Simulation summary

formula; space group; functional; remark; E_mix (ref. WAlO₄ and WInO₄, both C2/m) [meV/atom]
monoclinic ordered WAl₀.₅In₀.₅O₄; Cm, No. 8; DFT-LDA; doubtful: it includes the strain energy of another functional's geometry; 15.80